Q: What does HSE06 give for AlMo5 (Cmmm)?
A: The calculated VBM–CBM gap is 0.00 eV.

Task: estimate the HISS+SOC result for Mo$_{3}$SnS$_{7}$Te (#156) (+0.5% uniaxial strain along [1-100]).
Answer: calculated VBM–CBM gap 0.00 eV

Q: What does HSE06 give for SnGeO4 (I-4m2) (+2% biaxial strain in the (001) plane, other dimensions held)?
A: The calculated VBM–CBM gap is 2.84 eV.

Q: What does HSE06 give for Mg2AgSb (Fm-3m)?
A: The calculated VBM–CBM gap is 0.00 eV.

Task: estimate the LAK result for CoAuSn$_{4}$ (#123).
Answer: calculated VBM–CBM gap 0.00 eV

Task: estimate the HSE12 result for Ti5Pt3 (Im-3m).
Answer: calculated VBM–CBM gap 0.00 eV

Q: What does HSE06 give for ZrSiC$_{2}$ (#160)?
A: The calculated VBM–CBM gap is 1.74 eV.

Q: What does LDA give for BePbN$_{2}$ (#122) (on the lattice of BeGeN2)?
A: The calculated VBM–CBM gap is 0.36 eV.

Task: estimate the rVV10 result for ZrTiSnS$_{6}$ (#156) (-1% uniaxial strain along [11-20]) (remark: doubtful: the cells may differ in a second way, such as a distortion that only some of them made, so their differences needn't come from the stated change).
Answer: calculated VBM–CBM gap 0.46 eV

Experiment gives TaPt (phase not stated) a band gap of 0 eV (a metal, no gap).
Task: estimate the rMS-RPBEl result for TaPt (#63).
Answer: calculated VBM–CBM gap 0.00 eV

Q: What does HSE06+D3(BJ) give for ordered Ti$_{0.5}$Zr$_{0.5}$S$_{0.5}$Se$_{1.5}$ (#156) (on the lattice of TiMoSSe3)?
A: The calculated VBM–CBM gap is 0.00 eV.

As measured, PtGe (B31, Pnma) has a band gap of 0 eV (a metal, no gap).
Q: What does HSE12s give for PtGe (#129)?
A: The calculated VBM–CBM gap is 0.00 eV.